First-principles data

crystal	space group	case	theory	result
magnesium zinc telluride MgZn$_{2}$Te$_{3}$	P3m1, No. 156	neutral point defect v$_\text{Te}$ (next to 1 Mg and 3 Zn), 24-atom supercell	PBE0@PBE	calculated largest E$_{g}$ near the Fermi energy 2.626 eV; calculated energy gap between occupied and unoccupied states 2.626 eV
Ta-Al compound TaAl	P-6m2, No. 187	(11-20) surface plane, film 8.8 angstroms in thickness	WC	mean density of states in a window of roughly ±0.2 eV centred on E$_{F}$ 0.747 states/eV per atom